Ti3VReNiO (space group I41md), (101) surface
functional: r²SCAN
surface energy: 2.4 J/m2

Be₈Hf₃Na₄ (0001) surface (space group #166)
functional: r2SCAN+rVV10
surface energy: 0.2 J/m2

Cs2SrF4 (space group Pbam), (111) surface
functional: r2SCAN+rVV10
surface energy: 0.4 J/m2

Ba₂NI (0001) surface (space group #166)
functional: r2SCAN+rVV10
remark: may be polar
surface energy: 1.1 J/m2

InY₃S (110) surface (space group #62)
functional: r2SCAN+rVV10
surface energy: 1.2 J/m2

Tc₃ThB₂ (11-22) surface (space group #191)
functional: r²SCAN
surface energy: 2.3 J/m2

Zn₂Ag₂Lu₃ (107) surface (space group #139)
functional: r²SCAN
surface energy: 1.3 J/m2

Ba₄SiTe₂ (332) surface (space group #122)
functional: r²SCAN
surface energy: 0.5 J/m2